DFT results

crystal, case, functional, remark, ¹⁷O quadrupole coupling constant (C_Q) [MHz], EFG tensor asymmetry
amorphous InGaZnO4 quenched at 270 K/ps, "O atom (neighbours Zn at 2.01 Å (which has 3 O), Ga at 2.02 Å (4 O), Zn at 2.08 Å (4 O), In at 2.19 Å (5 O); 2.51 Å from the defect) at an O vacancy holding one H (charge +1; as H on metal; the missing O was bonded to 1 In, 1 Ga and 1 Zn; nearest metals Ga at 1.8 Å, Zn at 1.9 Å, In at 2.2 Å, Zn at 3.2 Å and Ga at 3.2 Å)", r²SCAN, such values missed their lab check; a learned potential made the glass, 5.82, 0.25